Calculated properties

Compound, Space group, System, Theory, Remark, Result
KBr3(10-10), R-3m, d_slab = 10.7 Å, DFT-PBEsol, -, γ_surf 0.12 J/m²
Y4N2STe2, C2/m, -, PET-OMat-S+D3(BJ) (machine-learned potential), -, atomic volume 23.2 Å^3/atom
InGa4AsSb4, Cm, "neutral Ga vacancy (site 4 of 4), 30-atom cell, from the pure elements", N12, doubtful: it includes the strain energy of another functional's geometry, defect formation energy 2.15 eV
low-cristobalite BeF2(001), -, d_slab = 6.6 Å, WC, -, electron affinity (EA) 1.69 eV
Hf3TiS2Se6, C2, -, rev-vdW-DF2, doubtful: the gap is so narrow that the bands may be crossed or inverted, calculated E_g^dir 0.259 eV
NaLiTe(010), Pnma, d_slab = 4.6 Å, DFT-HSE06, -, electron affinity (EA) 2.01 eV
Co3Cu2, Cm, "gold incorporated on the copper sublattice (next to 10 Co and 2 Cu), 1 out of 12", DFT-r2SCAN, -, electronic DOS in a window of about ±0.4 eV centered on the Fermi energy 0.749 states/eV per atom; spin polarization P close to the Fermi level -64.27 %; total magnetic moment per cell 33.6 μ_B; largest local magnetic moment (spin contribution) 1.975 μ_B
chalcopyrite AgAlTe2, -, "vanadium incorporated on the aluminum sublattice, 1 out of 8", DFT-HSE06, -, lattice constant a 6.381 Å; c 12.14 Å; average nearest-neighbor distance at the 4-coordinate dopant site 2.653 Å; volume change per atom 0.199 %